ordered In₀.₅Ga₀.₅P in R3̄m, rhombohedral, Ge substituting for P (Ge_{P}), 1/14 substitution by PBE -> energy of substitution -0.1 eV
4H-Ge, substitutional Sb (Sb_{Ge}) (site 2 of 2), 1/32 substitution by PBE (remark: doubtful) -> energy of substitution 0.5 eV
Ge3Si3N8 in Pm, In substituting for Ge (site 3 of 3), 1 in 6 by r2SCAN (remark: doubtful: it includes the strain energy of another functional's geometry) -> energy of substitution 3.5 eV
ordered AlSb₀.₇₅As₀.₂₅ in P4̄3m, cubic, Te substituting for Sb (Te_{Sb}), 1/12 substitution by PBEsol -> energy of substitution 0.4 eV